DFT results

With DFT (r2SCAN), we obtain for Si at the Mo(110)/TiN(111) coincidence interface with N-terminated TiN (lowest-energy site, one solute atom per 0.98 nm², 14:13 surface unit cell match, twist angle 0.8°, TiN strain 0.2% and -2.7%) (remark: an idealized interface, with no sites tried inside the TiN) a smallest Si-Mo spacing around the Si solute of 2.64 angstrom, a Bader charge of the Si solute of -0.56 e and a Voronoi polyhedral volume of the Si solute atom of 15.8 Å³.
Calculations on Si located at the Σ5 (001) twist grain boundary of bcc Mo (most stable solute configuration, Γ = 1/0.99 atoms/nm²) with DFT (r2SCAN) yield a smallest Si-Mo spacing around the Si solute of 2.53 angstrom, a Bader charge of the Si solute of -0.60 e and a Voronoi polyhedral volume of the Si solute atom of 14.8 Å³.